{"compound": "NaBaLaBr6", "space_group": "P3", "method": "DFT-PBEsol", "average volume per atom [A^3/atom]": 30}
{"compound": "ZrNbMn₂", "space_group": "#123", "method": "DFT-PBEsol", "average volume per atom [A^3/atom]": 15}